Simulation summary

At the r²SCAN level, the (001) surface of YFe4Sn6 (I-42m) (4.7 Å film) shows a surface energy of 0.79 J/m².
At the HSE12s level, the (0 1 0) facet of SnCsF2Br (Cm) (3.6 Å thick) shows an ionization potential of 6.13 eV.
At the SOGGA level, La4CaTe5 (I4/m) shows a density of states within about 0.4 eV of the Fermi level of 0.617 states/eV per atom.
According to r²SCAN, the (11-20) facet of SnY2N (P6_3/mmc) (8.7 Å thick) has a work function of 2.98 eV.
At the optB88-vdW level, Al4Se3S3 (Cm) shows a formation energy of -1.10 eV per atom.
According to PBEsol, the (110) surface of Pt5Al (P4/mmm) (5.9 Å film) has a work function of 5.44 eV.
According to HSE06, the (1 0 0) facet of Co2LuGe2 (I4/mmm) (3.9 Å thick) has a work function of 4.42 eV.
According to PBEsol, neutral Te_Hg in HgCd2Te3 (P-4m2) (24-atom supercell, elemental reference states) has a formation energy of 1.50 eV.
According to r²SCAN+rVV10, NbZr3N4 (R-3m) has a formation energy of -1.82 eV per atom.
According to HSE06, the (1 0 0) facet of Cs2GeF2Cl4 (I4/mmm) (14.0 Å thick) has a theoretical smallest direct gap of 4.708 eV.
At the r²SCAN level, Mo4Nb3Ti (Pmmm) shows a density of states within about 0.4 eV of the Fermi level of 0.936 states/eV per atom.
According to r²SCAN+rVV10, neutral V_S (site 2 of 3) in Pb4S3Se (P2/m) (32-atom supercell, elemental reference states) has a formation energy of 2.67 eV.
According to r²SCAN+SOC, neutral N_i in Cu4Sr2GeAs3 (P-4m2) (30-atom supercell, elemental reference states) (remark: doubtful: it includes the strain energy of another functional's geometry) has a formation energy of 0.93 eV.
At the HSE06+D3(BJ) level, a sheet of Zr2TiS4Se2 (Cm) (2 layers) (remark: doubtful) shows an ionization potential of 6.35 eV.
According to PBEsol+SOC, MnFeAl4 (P4/mmm) has a net magnetic moment of 0.16 μB per atom.
According to HSE06, a (10-10) film of KCoCl3 (about 12 Å thick (on the ordered crystal's own axes)) (remark: doubtful) has an electron affinity of 2.71 eV.